DFT results

According to GGA-PBEsol, the CdHgZnSe3(11-20) surface (P3m1) (4.2 Å thick) has a surface energy of 0.23 J/m².

According to MEAM (force field), the CoCu2(111) surface (Fm-3m) (16.0 Å thick) (remark: doubtful: the cells may differ in a second way, such as a distortion that only some of them made, so their differences needn't come from the stated change) has a surface energy of 0.32 J/m².

According to revPBE, the CuGaOS(11-20) surface (P3m1) (3.5 Å thick) (remark: doubtful: it includes the strain energy of another functional's geometry) has a surface energy of -0.16 J/m².

At the GGA-PBEsol level, the (100) surface of Li3PS4 (I-42m) (11.1 Å film) shows a surface energy of 0.49 J/m².

According to revPBE, the α-hafnium(10-10) surface (13.7 Å thick) (remark: doubtful: it includes the strain energy of another functional's geometry) has a surface energy of 1.79 J/m².

At the WC level, the CaF2-type nickel disilicide(111) surface (9.4 Å thick) (remark: doubtful: it includes the strain energy of another functional's geometry) shows a surface energy of 1.19 J/m².

At the rSCAN level, the BiSbSe3(010) surface (Cc) (14.9 Å thick) (remark: doubtful: it includes the strain energy of another functional's geometry) shows a surface energy of 0.09 J/m².

At the GGA-PBEsol level, the (100) face of HfO2 (hafnium oxide) (Pca2_1) (10.4 Å thick) (remark: doubtful: the cells may differ in a second way, such as a distortion that only some of them made, so their differences needn't come from the stated change) shows a surface energy of 1.59 J/m².